Simulation summary

We ran PBEsol on Y$_3$IrZn$_2$ [P4/mmm] and found that its formation energy is -0.5 eV per atom. We ran HISS+SOC on Ba$_2$LuBiAu$_2$Te$_6$ [C2/m] and found that its calculated smallest direct gap is 0.988 eV and its hole mass (harmonic mean over directions) is 0.354 m_e. We ran HSE06 on V$_2$Ta$_4$C$_3$N$_3$ [P3m1] and found that its formation energy is -0.7 eV per atom. We ran PBEsol on Mn$_2$Au$_3$ [I4/mmm] (+3% biaxial strain parallel to (001)) and found that its volume is 16 Å³ per atom.